{"compound": "TiCl4 adsorbed on TiN(100) exposing both N and Ti atoms", "method": "detailed balance with unit sticking on RPBE//rev-vdW-DF2", "remark": "the same calculation in rev-vdW-DF2 missed its lab check on binding energies", "log10 of the desorption rate constant in s⁻¹ (200 °C)": -3.1, "log10 of the desorption rate constant in s⁻¹ (300 °C)": 0.5, "log10 of the desorption rate constant in s⁻¹ (400 °C)": 3.1}
{"compound": "CO* on Mo(321)", "method": "detailed balance with unit sticking on rev-vdW-DF2", "remark": "this method missed its lab check on binding energies", "log10 of the desorption rate constant in s⁻¹ (200 °C)": -7.3, "log10 of the desorption rate constant in s⁻¹ (300 °C)": -3.2, "log10 of the desorption rate constant in s⁻¹ (400 °C)": -0.4}
{"compound": "I2 adsorbed on Ni/Si-terminated NiSi(111)", "method": "detailed balance with unit sticking on r2SCAN+rVV10//rev-vdW-DF2", "remark": "the same calculation in rev-vdW-DF2 missed its lab check on binding energies; some starts fell apart, so it may be short-lived", "log10 of the desorption rate constant in s⁻¹ (200 °C)": 4.7, "log10 of the desorption rate constant in s⁻¹ (300 °C)": 6.5, "log10 of the desorption rate constant in s⁻¹ (400 °C)": 7.7}
{"compound": "Zn(N(CH3)2)(C2H5) adsorbed on W(110)", "method": "detailed balance with unit sticking on rev-vdW-DF2", "remark": "this method missed its lab check on binding energies; some starts fell apart, so it may be short-lived", "log10 of the desorption rate constant in s⁻¹ (200 °C)": -10.8, "log10 of the desorption rate constant in s⁻¹ (300 °C)": -5.8, "log10 of the desorption rate constant in s⁻¹ (400 °C)": -2.3}
{"compound": "RhCp(CO)2 adsorbed on Rh(111)", "method": "detailed balance with unit sticking on optB88-vdW//rev-vdW-DF2", "remark": "the same calculation in rev-vdW-DF2 missed its lab check on binding energies", "log10 of the desorption rate constant in s⁻¹ (200 °C)": -15.2, "log10 of the desorption rate constant in s⁻¹ (300 °C)": -9.4, "log10 of the desorption rate constant in s⁻¹ (400 °C)": -5.4}
{"compound": "TiI3 on Si-terminated C54-TiSi2(111)", "method": "detailed balance with unit sticking on r2SCAN+rVV10//rev-vdW-DF2", "remark": "the same calculation in rev-vdW-DF2 missed its lab check on binding energies", "log10 of the desorption rate constant in s⁻¹ (200 °C)": -11.1, "log10 of the desorption rate constant in s⁻¹ (300 °C)": -6.2, "log10 of the desorption rate constant in s⁻¹ (400 °C)": -2.7}
{"compound": "Si-terminated PtSi(011) slab (axes b < a < c) carrying adsorbed SiF2I2", "method": "detailed balance with unit sticking on rev-vdW-DF2", "remark": "this method missed its lab check on binding energies", "log10 of the desorption rate constant in s⁻¹ (200 °C)": 12.6, "log10 of the desorption rate constant in s⁻¹ (300 °C)": 13.2, "log10 of the desorption rate constant in s⁻¹ (400 °C)": 13.7}
{"compound": "Hacac adsorbed on Al-terminated RuAl(100)", "system": "Hacac: acetylacetone (enol)", "method": "detailed balance with unit sticking on r2SCAN+rVV10//rev-vdW-DF2", "remark": "the same calculation in rev-vdW-DF2 missed its lab check on binding energies; some starts fell apart, so it may be short-lived", "log10 of the desorption rate constant in s⁻¹ (200 °C)": -8.0, "log10 of the desorption rate constant in s⁻¹ (300 °C)": -3.2, "log10 of the desorption rate constant in s⁻¹ (400 °C)": 0.1}